DFT results

tetragonal YBiO2Br2 (#129) was studied in r2SCAN+rVV10, where its magnetic moment equals 0.00 μB/atom.
monoclinic CsCrP (#11) was studied in r2SCAN+rVV10, where its largest atomic moment equals 2.72 μB, its magnetisation equals 0.10 T and its size of the spin polarisation at Fermi level equals 28 %.
Within r2SCAN, orthorhombic BaGa2Se4 (#66) is found to have a density of 4.78 g/cm³, an energy above competing phases of -37 meV/atom and a cohesive energy of 3.83 eV/atom. Measurements on BaGa2Se4 (Cccm) find a density of 4.78 g/cm³ (SrAl2Se4 type, directly measured density).
rhombohedral bismuth orthoborate (#167) was studied in r2SCAN+D4, where its magnetic moment equals 0.00 μB/atom.
Li2Yb8O9 (R-3m) was studied in r2SCAN, where its volume equals 12.8 Å³/atom.
Within r2SCAN+rVV10, rhombohedral zirconium(II) bromide (#160) is found to have a volume of 24.9 Å³/atom.
trigonal RuPd2 (#164) was studied in LDA, where its formation energy equals 0.07 eV/atom.
rhombohedral Ba3Cd2O3S2 (#160) was studied in r2SCAN, where its density equals 5.29 g/cm³, its energy above competing phases equals 20 meV/atom and its cohesive energy equals 4.32 eV/atom.
Within LDA, cubic titanium orthosilicate (#216) is found to have a volume of 20.1 Å³/atom.
Within r2SCAN, Li2IrSi3 (P63/mmc) is found to have a density of Si p states at the Fermi level of 0.145 per eV per atom of any kind.
Within r2SCAN+rVV10, monoclinic RbLa2CuS6 (#12) is found to have a density of 4.11 g/cm³, an energy above competing phases of 24 meV/atom and a cohesive energy of 4.78 eV/atom.
Within r2SCAN, Ruddlesden–Popper K2La2Ti3O10 is found to have a volume of 13.2 Å³/atom.